cubic Mo (space group Im-3m), cleavage along a (100) plane doped with V at Mo sites, 2.52 V atoms/nm² (1 per 4 primitive surface cells), charge-neutral supercell, cleaved between atomic layers 1.58 Å apart | RPBE on rescaled r²SCAN geometries (remark: the same calculation in r2SCAN missed its lab check; may be of another magnetic state) | change in the relaxed work of separation per V atom (its segregation energy from the crystal to the new surface, negative if it embrittles) 0.21 eV | relative change in the relaxed work of separation (from the pure crystal's) 1.4 %
cubic Rh (space group Fm-3m), cleavage along a (111) plane doped with V at Rh sites, 4.0 V atoms/nm² (1 per 4 primitive surface cells), charge-neutral supercell, cleaved between atomic layers 2.19 Å apart | PBEsol on rescaled r²SCAN geometries (remark: the same calculation in r2SCAN missed its lab check; may be of another magnetic state) | change in the relaxed work of separation per V atom (its segregation energy from the crystal to the new surface, negative if it embrittles) 0.42 eV | relative change in the relaxed work of separation (from the pure crystal's) 5.6 %